Within WC, TlAlPAs (Cc, #9) is found to have a calculated lowest direct band-gap energy E$_{dir}$ of 0.401 eV.
Within PBE0, In3Al2PSb4 (R3m) (+2% biaxial strain in the (0001) plane) is found to have a calculated lowest direct band-gap energy E$_{dir}$ of 0.792 eV.
Within r²SCAN+SOC, Rb$_3$La$_3$S$_3$Te$_2$Se (Cm, #8) (fixed K$_3$La$_3$S$_3$Te$_2$Se cell) is found to have a calculated lowest direct band-gap energy E$_{dir}$ of 2.409 eV.
ordered Cs$_{0.8}$K$_{0.2}$F (I4, #79) was studied in hybrid DFT (HSE06), where its calculated lowest direct band-gap energy E$_{dir}$ equals 7.429 eV.
TiPtSi (F$\bar{4}$3m, #216) (P = 6 GPa) was studied in DSH, where its calculated lowest direct band-gap energy E$_{dir}$ equals 2.606 eV.
Within hybrid DFT (HSE06), ordered Mg$_{0.4}$Cd$_{0.6}$O (I4/mmm, #139) is found to have a calculated lowest direct band-gap energy E$_{dir}$ of 2.971 eV.
Zn5STe4 (R3m) was studied in rev-vdW-DF2, where its calculated lowest direct band-gap energy E$_{dir}$ equals 0.419 eV.
CaMgSbCl (R-3m) was studied in HSE06+D3, where its calculated lowest direct band-gap energy E$_{dir}$ equals 2.669 eV.